Computed values

Crystal  Space group  Case  Method  Remark  Surface energy [J/m²]
Sc4MgIn3  Pmma, no. 51  (221) surface  r²SCAN+rVV10  -  1.29
CaHgSn  P6_3mc, no. 186  (0001) surface  DFT-r2SCAN  -  0.72
Hg2WO4 (mercurous tungstate)  C2/c, no. 15  (22-1) surface  DFT-r2SCAN  -  0.30
SrZr(BO3)2  R-3, no. 148  (10-14) surface  r²SCAN+rVV10  -  1.00
SrZn2As2  P-3m1, no. 164  (0001) surface  DFT-r2SCAN  -  0.51
Ga5As3Te3  Pc, no. 7  (100) surface  r²SCAN+rVV10  may be polar  0.63
Mg2(BO3)F  Pnma, no. 62  (110) surface  DFT-PBEsol  -  0.92
Ba2S3  I41md  (110) surface  r²SCAN+rVV10  -  0.59